We ran WC on In3Lu3SeTe5 (No. 8) (remark: doubtful: it includes the strain energy of another functional's geometry) and found that its excess enthalpy over a mechanical mixture of R3m LuInSe2 and R3m LuInTe2 is 1.857 meV/atom.